Simulation summary

At the transition-state theory with Eckart tunneling on CCSD(T)//ωB97X-D3(BJ) level, the protolytic elimination of HCl from NbCl$_5$ + N$_2$H$_4$ to form Nb(NH$_2$NH)Cl$_4$ in the gas phase (remark: the same calculation in ωB97M-V missed its lab check on rates; overstated, as the saddle lies below the reactants; its basis overbinds saddles with such heavy atoms, so the barrier is probably too low) shows a base-10 logarithm of the limiting high-pressure rate constant k$_∞$ in cm³ molecule⁻¹ s⁻¹ at 100 °C of -13.7, a base-10 logarithm of the limiting high-pressure rate constant k$_∞$ in cm³ molecule⁻¹ s⁻¹ at 200 °C of -14.1, a base-10 logarithm of the limiting high-pressure rate constant k$_∞$ in cm³ molecule⁻¹ s⁻¹ at 300 °C of -14.3 and a base-10 logarithm of the limiting high-pressure rate constant k$_∞$ in cm³ molecule⁻¹ s⁻¹ at 400 °C of -14.4.
At the transition-state theory with Eckart tunneling on PBE0-D3(BJ)//ωB97X-D3(BJ) level, the gas-phase oxidative addition of H₂ to RuCl₄ to form RuH₂Cl₄ (remark: the same calculation in ωB97M-V missed its lab check on rates; a ground state's spin is unsure; spin-contaminated; part of the path wasn't followed, so the barrier may be higher; a far lower saddle may exist; may be far slower at low pressure) shows a base-10 logarithm of the limiting high-pressure rate constant k$_∞$ in cm³ molecule⁻¹ s⁻¹ at 100 °C of -24.8, a base-10 logarithm of the limiting high-pressure rate constant k$_∞$ in cm³ molecule⁻¹ s⁻¹ at 200 °C of -21.9, a base-10 logarithm of the limiting high-pressure rate constant k$_∞$ in cm³ molecule⁻¹ s⁻¹ at 300 °C of -20.0 and a base-10 logarithm of the limiting high-pressure rate constant k$_∞$ in cm³ molecule⁻¹ s⁻¹ at 400 °C of -18.7.
According to transition-state theory with Eckart tunneling on PBE0-D3(BJ)//ωB97X-D3(BJ), gas-phase CH$_4$ activation by RhCl(CO)$_2$ through oxidative addition to yield RhH(CH$_3$)Cl(CO)$_2$ (remark: the same calculation in ωB97M-V missed its lab check on rates; may be far slower at low pressure) has a base-10 logarithm of the limiting high-pressure rate constant k$_∞$ in cm³ molecule⁻¹ s⁻¹ at 100 °C of -22.3, a base-10 logarithm of the limiting high-pressure rate constant k$_∞$ in cm³ molecule⁻¹ s⁻¹ at 200 °C of -20.3, a base-10 logarithm of the limiting high-pressure rate constant k$_∞$ in cm³ molecule⁻¹ s⁻¹ at 300 °C of -18.9 and a base-10 logarithm of the limiting high-pressure rate constant k$_∞$ in cm³ molecule⁻¹ s⁻¹ at 400 °C of -18.0.
According to transition-state theory with Eckart tunneling on PW6B95-D3(BJ)//ωB97X-D3(BJ), the gas-phase reaction Al(CH3CH(CH3)O)(CH3)2 + SiH3NHSiH3 → Al(CH3CH(CH3)O)(N(SiH3)2)(CH3) + CH4 (second reactant: a molecular model of an imide bridge; surface modeled: silicon nitride) (remark: not checked against measurements) has a base-10 logarithm of the limiting high-pressure rate constant k$_∞$ in cm³ molecule⁻¹ s⁻¹ at 100 °C of -19.0, a base-10 logarithm of the limiting high-pressure rate constant k$_∞$ in cm³ molecule⁻¹ s⁻¹ at 200 °C of -18.5, a base-10 logarithm of the limiting high-pressure rate constant k$_∞$ in cm³ molecule⁻¹ s⁻¹ at 300 °C of -18.2 and a base-10 logarithm of the limiting high-pressure rate constant k$_∞$ in cm³ molecule⁻¹ s⁻¹ at 400 °C of -17.9.
At the transition-state theory with Eckart tunneling on PBE0-D3(BJ)//ωB97X-D3(BJ) level, the bimolecular gas-phase abstraction step SiH$_3$ + GaF$_3$ → SiH$_3$F + GaF$_2$ (remark: overstated, as the saddle lies below the reactants) shows a base-10 logarithm of the limiting high-pressure rate constant k$_∞$ in cm³ molecule⁻¹ s⁻¹ at 100 °C of -9.4, a base-10 logarithm of the limiting high-pressure rate constant k$_∞$ in cm³ molecule⁻¹ s⁻¹ at 200 °C of -9.4, a base-10 logarithm of the limiting high-pressure rate constant k$_∞$ in cm³ molecule⁻¹ s⁻¹ at 300 °C of -9.6 and a base-10 logarithm of the limiting high-pressure rate constant k$_∞$ in cm³ molecule⁻¹ s⁻¹ at 400 °C of -9.9.
According to transition-state theory with Eckart tunneling on ωB97M-V//ωB97X-D3(BJ), the protolytic elimination of CH$_3$CHCH$_2$ from Rh(CH$_2$CHCH$_2$)(CO)$_2$ + CH$_3$OH to form Rh(CH$_3$O)(CO)$_2$ in the gas phase (remark: this method missed its lab check on rates) has a base-10 logarithm of the limiting high-pressure rate constant k$_∞$ in cm³ molecule⁻¹ s⁻¹ at 100 °C of -23.7, a base-10 logarithm of the limiting high-pressure rate constant k$_∞$ in cm³ molecule⁻¹ s⁻¹ at 200 °C of -21.6, a base-10 logarithm of the limiting high-pressure rate constant k$_∞$ in cm³ molecule⁻¹ s⁻¹ at 300 °C of -20.3 and a base-10 logarithm of the limiting high-pressure rate constant k$_∞$ in cm³ molecule⁻¹ s⁻¹ at 400 °C of -19.4.
At the transition-state theory with Eckart tunneling on r2SCAN-D4//ωB97X-D3(BJ) level, gas-phase HCl activation by Ru(CO)$_4$ through oxidative addition to yield RuHCl(CO)$_4$ (remark: the same calculation in ωB97M-V missed its lab check on rates; part of the path wasn't followed, so the barrier may be higher; overstated, as the saddle lies below the reactants; may be far slower at low pressure) shows a base-10 logarithm of the limiting high-pressure rate constant k$_∞$ in cm³ molecule⁻¹ s⁻¹ at 100 °C of -10.5, a base-10 logarithm of the limiting high-pressure rate constant k$_∞$ in cm³ molecule⁻¹ s⁻¹ at 200 °C of -11.1, a base-10 logarithm of the limiting high-pressure rate constant k$_∞$ in cm³ molecule⁻¹ s⁻¹ at 300 °C of -11.4 and a base-10 logarithm of the limiting high-pressure rate constant k$_∞$ in cm³ molecule⁻¹ s⁻¹ at 400 °C of -11.7.
At the transition-state theory with Eckart tunneling on r2SCAN-D4//ωB97X-D3(BJ) level, the gas-phase reaction Hf(N(CH3)2)3Cp + Si(NH2)4 → Hf(NHSi(NH2)3)(N(CH3)2)2Cp + HN(CH3)2 (second reactant: a molecular model of an amino group; surface modeled: silicon nitride) (remark: not checked against measurements; another of the model's groups binds in the highest saddle, which may lie too low; overstated, as the saddle lies below the reactants) shows a base-10 logarithm of the limiting high-pressure rate constant k$_∞$ in cm³ molecule⁻¹ s⁻¹ at 100 °C of -18.1, a base-10 logarithm of the limiting high-pressure rate constant k$_∞$ in cm³ molecule⁻¹ s⁻¹ at 200 °C of -17.9, a base-10 logarithm of the limiting high-pressure rate constant k$_∞$ in cm³ molecule⁻¹ s⁻¹ at 300 °C of -17.8 and a base-10 logarithm of the limiting high-pressure rate constant k$_∞$ in cm³ molecule⁻¹ s⁻¹ at 400 °C of -17.6.
At the transition-state theory with Eckart tunneling on ωB97M-V//ωB97X-D3(BJ) level, the gas-phase ligand exchange Ni(acac)2 + BH3 → NiH(acac) + BH2OC(CH3)(CHC(CH3)(O)) (acac: acetylacetonate) (remark: not checked against measurements; a ground state's spin is unsure) shows a base-10 logarithm of the limiting high-pressure rate constant k$_∞$ in cm³ molecule⁻¹ s⁻¹ at 100 °C of -18.1, a base-10 logarithm of the limiting high-pressure rate constant k$_∞$ in cm³ molecule⁻¹ s⁻¹ at 200 °C of -17.2, a base-10 logarithm of the limiting high-pressure rate constant k$_∞$ in cm³ molecule⁻¹ s⁻¹ at 300 °C of -16.5 and a base-10 logarithm of the limiting high-pressure rate constant k$_∞$ in cm³ molecule⁻¹ s⁻¹ at 400 °C of -16.0.
At the transition-state theory with Eckart tunneling on ωB97M-V//ωB97X-D3(BJ) level, the gas-phase reaction Hf(N(CH3)2)3Cp + SiH3NHSiH3 → Hf(N(SiH3)2)(N(CH3)2)2Cp + HN(CH3)2 (second reactant: a molecular model of an imide bridge; surface modeled: silicon nitride) (remark: not checked against measurements) shows a base-10 logarithm of the limiting high-pressure rate constant k$_∞$ in cm³ molecule⁻¹ s⁻¹ at 100 °C of -19.7, a base-10 logarithm of the limiting high-pressure rate constant k$_∞$ in cm³ molecule⁻¹ s⁻¹ at 200 °C of -19.2, a base-10 logarithm of the limiting high-pressure rate constant k$_∞$ in cm³ molecule⁻¹ s⁻¹ at 300 °C of -18.8 and a base-10 logarithm of the limiting high-pressure rate constant k$_∞$ in cm³ molecule⁻¹ s⁻¹ at 400 °C of -18.5.
According to transition-state theory with Eckart tunneling on ωB97M-V//ωB97X-D3(BJ) (ωB97X-V for some structures), gas-phase Si$_2$H$_6$ activation by W(CO)$_5$ through oxidative addition to yield W(SiH$_3$)$_2$(CO)$_5$ (remark: this method missed its lab check on rates; overstated, as the saddle lies below the reactants; may be far slower at low pressure) has a base-10 logarithm of the limiting high-pressure rate constant k$_∞$ in cm³ molecule⁻¹ s⁻¹ at 100 °C of -11.5, a base-10 logarithm of the limiting high-pressure rate constant k$_∞$ in cm³ molecule⁻¹ s⁻¹ at 200 °C of -12.0, a base-10 logarithm of the limiting high-pressure rate constant k$_∞$ in cm³ molecule⁻¹ s⁻¹ at 300 °C of -12.4 and a base-10 logarithm of the limiting high-pressure rate constant k$_∞$ in cm³ molecule⁻¹ s⁻¹ at 400 °C of -12.6.
At the transition-state theory with Eckart tunneling on PW6B95-D3(BJ)//ωB97X-D3(BJ) level, the gas-phase oxidative addition of CH₄ to RhCl(PF₃)₂ to form RhH(CH₃)Cl(PF₃)₂ (remark: the same calculation in ωB97M-V missed its lab check on rates; part of the path wasn't followed, so the barrier may be higher; may be far slower at low pressure) shows a base-10 logarithm of the limiting high-pressure rate constant k$_∞$ in cm³ molecule⁻¹ s⁻¹ at 100 °C of -22.4, a base-10 logarithm of the limiting high-pressure rate constant k$_∞$ in cm³ molecule⁻¹ s⁻¹ at 200 °C of -20.4, a base-10 logarithm of the limiting high-pressure rate constant k$_∞$ in cm³ molecule⁻¹ s⁻¹ at 300 °C of -19.1 and a base-10 logarithm of the limiting high-pressure rate constant k$_∞$ in cm³ molecule⁻¹ s⁻¹ at 400 °C of -18.1.